Calculations on In2ZrC [P6_3/mmc] with BEEF-vdW yield a volume of 19.3 Å³ per atom.

Calculations on cubic Mn3Ga [Fm-3m] (at 3 GPa) with DFT-r2SCAN (remark: doubtful: the cell isn't fully relaxed) yield a volume of 12.3 Å³ per atom.